Simulation summary

InGa4NAs4 (Cm), (010) surface, 5.9 Å film
functional: optB88-vdW
CBM depth below vacuum: 4.6 eV

RaFAt (P4/nmm)
functional: HSE06
a: 4.820 Å
lattice constant c: 8.627 Å
ρ_calc: 7.540 g/cc
mean nearest-neighbour distance: 3.108 Å
minimum interatomic distance: 2.781 Å